DFT results

1. Fm-3m Pt(111) on Fd-3m Si(111): r2SCAN+rVV10 (remark: this method failed a lab check: work of separation) work of separation 3.99 J/m²
2. Fm3̄m Al(111)/P4₂/mnm RuO₂(100) stack, lattice match 4: r2SCAN+rVV10 work of separation 5.38 J/m², shortest distance across 1.71 Å, contact potential -1.68 eV
3. Fm3̄m Pt(111)/P2₁/c NdCuS₂(001) stack, lattice match 2: r2SCAN+rVV10 (remark: this method failed a lab check: work of separation) work of separation 1.80 J/m²
4. ζ-Fe2N-structured W₂C(111) with a CuAu(101) overlayer: r2SCAN+rVV10 work of separation 2.99 J/m², work of adhesion (at most twice the metal's surface energy) 2.81 J/m², contact angle 0 degrees, spacing 1.56 Å
5. I4₁/amd Sn(110)/Fm3̄m ThSe(100) stack: r2SCAN+rVV10 work of separation 1.33 J/m², shortest distance across 3.24 Å, contact potential 1.87 eV
6. Pnma Co₂Si(001)/P4₂/mcm AgTaF₆(110) stack: r2SCAN+rVV10 (remark: this method failed a lab check: work of separation) work of separation 1.00 J/m²
7. I4₁/amd ZrSiO₄(100)/P6₃/mmc TlInS₂(0001) stack: r2SCAN+rVV10 work of separation 0.219 J/m², shortest distance across 3.04 Å, interface dipole 0.0673 eV
8. I4/mmm Ca₄Bi₂O(001)/P3₂21 SiO₂(011̄1) stack: r2SCAN+rVV10 work of separation 0.708 J/m², shortest distance across 2.10 Å, interface dipole -0.275 eV
9. P-3m1 CaZn2As2(0001) on R-3m SrCN2(01-12): r2SCAN+rVV10 work of separation 0.663 J/m², shortest distance across 2.17 Å, interface dipole 1.94 eV
10. P6₃/mmc Pm(0001)/Ccce AuSn₄(001) stack: r2SCAN+rVV10 work of separation 2.25 J/m², shortest distance across 2.94 Å, contact potential -0.988 eV
11. Fm3̄m Al(100)/Pnma SrCaSn(101) stack, lattice match 3: r2SCAN+rVV10 (remark: this method failed a lab check: work of separation) work of separation 1.27 J/m²
12. C2/m As₂Te₃(100)/P2₁/c Ba₂TiO₄(101̄) stack: r2SCAN+rVV10 work of separation 0.378 J/m², shortest distance across 2.74 Å, interface dipole 0.333 eV